According to HSE06, Pt$_{Ga}$ in wurtzite GaN (total spin moment of 3 μB in the 0 charge state and 2 μB in the -1 charge state) (remark: the carrier changes its orbital on the way; from an extrapolated curve; such barriers missed their lab check, and real ones can be far lower) has a classical electron trapping barrier from configuration-coordinate potential energy curves, defect charge 0 before capture of 0.02 eV.

According to CCSD(T)//ωB97X-D3(BJ), the CF + I channel of gas-phase CFI dissociation (remark: not checked against measurements) has a bond dissociation energy at 0 K of 1.90 eV.

At the optB88-vdW//rev-vdW-DF2 level, the reaction Al(CH3)(Cp)* → Al(CH3)* + (Cp)* on Al-terminated Al3Ti(110) (remark: the same calculation in rev-vdW-DF2 missed its lab check) shows a reaction barrier measured from the adsorbed reactant of 0.24 eV.

At the scalar-relativistic PBE0 level, an isolated pair of neutral Sn and Au atoms (lowest electronic state found, classical scattering by the repulsive part of the potential, by centre-of-mass energy) (remark: not checked against measurements) shows a momentum transfer cross-section σ$_{mt}$ at a collision energy of 100 eV of 5.76 Å², a momentum transfer cross-section σ$_{mt}$ at a collision energy of 300 eV of 3.82 Å², a momentum transfer cross-section σ$_{mt}$ at a collision energy of 1000 eV of 2.20 Å² and a momentum transfer cross-section σ$_{mt}$ at a collision energy of 3000 eV of 1.24 Å².